DFT (r2SCAN) run on pentatungsten trisilicide (W₅Si₃) in I4/mcm, nitrogen displaced off-center from the silicon lattice site, Si(8h) (remark: not checked against measurements) finished: ΔEf relative to the most stable N site (W-rich limit set by E_f = 0 for a native defect) = 0.26 eV, ΔEf relative to the most stable N site (Si-rich limit set by E_f = 0 for a native defect) = 1.55 eV, defect formation energy relative to the lowest-energy N site, with chemical potentials halfway between their extremes = 0.61 eV
B3LYP-D4/C-PCM run on intermediate of the aqueous Si(OH)F₂-OSiH₃ + H₂PO₄⁻ reaction (Si–O cleavage, SiO₂ cluster model), 3 further explicit waters, etchant at 1 mol/L, associative path; at this point: adduct finished: Si-O bond distance (bond to the leaving group) = 1.652 Å